[DFT-r2SCAN] TiIr3O8 (No. 148), substitutional chlorine impurity at the oxygen site (next to 3 Ir), 1-in-16 replacement: electronic DOS in a window of about ±0.4 eV centered on the Fermi energy = 0.482 states/eV per atom
[DFT-HSE06] PtPd2Al (No. 140): electronic DOS in a window of about ±0.4 eV centered on the Fermi energy = 0.416 states/eV per atom
[OFR2] Ta4B7P (No. 65), near pair: electronic DOS in a window of about ±0.4 eV centered on the Fermi energy = 0.366 states/eV per atom
[MS-PBEl] Hf4ZnN2 (No. 11): electronic DOS in a window of about ±0.4 eV centered on the Fermi energy = 0.314 states/eV per atom
[DFT-PBEsol] Ti2GaN (P63/mmc), Sn substituting for Ti, 1 in 16: electronic DOS in a window of about ±0.4 eV centered on the Fermi energy = 0.437 states/eV per atom
[r²SCAN+SOC] Hf2Cu2Ga (No. 127), neutral copper vacancy, calculated in a cell of 30 atoms: electronic DOS in a window of about ±0.4 eV centered on the Fermi energy = 0.585 states/eV per atom
[M06-SX] Hf2WCr3 (No. 166): electronic DOS in a window of about ±0.4 eV centered on the Fermi energy = 0.361 states/eV per atom
[DFT-PBEsol] Cu8Li5Zn (No. 12): electronic DOS in a window of about ±0.4 eV centered on the Fermi energy = 0.288 states/eV per atom, modulus of rigidity (Hill average) = 34.39 GPa, Hill Young's modulus E_H = 90.84 GPa, largest normal-mode wavenumber at the simulation cell's Brillouin-zone center = 490.4 cm⁻¹, mixing enthalpy with respect to Immm Cu4Zn3 and Immm Cu4Li3 = -20.09 meV atom⁻¹, Poisson's ratio from the Hill-averaged bulk and shear moduli = 0.321
[DFT (LDA)] Sr3Pd2Al9 (No. 71), substitutional tin impurity at the aluminum site (4-fold site), 11.1% Sn doping: electronic DOS in a window of about ±0.4 eV centered on the Fermi energy = 0.416 states/eV per atom
[r²SCAN+rVV10] NiCu5Al2 (No. 123), neutral aluminum antisite on the copper site (next to 4 Al, 6 Cu and 2 Ni), calculated in a cell of 32 atoms: electronic DOS in a window of about ±0.4 eV centered on the Fermi energy = 0.321 states/eV per atom
[DFT-HSE06] monoclinic tungsten diphosphide, substitutional bromine impurity at the phosphorus site (6-fold site), 1-in-24 replacement: electronic DOS in a window of about ±0.4 eV centered on the Fermi energy = 0.224 states/eV per atom
[r²SCAN+SOC] Ca5Ir3O12 (P-62m), Sn substituting for Ir, 1 in 6: electronic DOS in a window of about ±0.4 eV centered on the Fermi energy = 0.369 states/eV per atom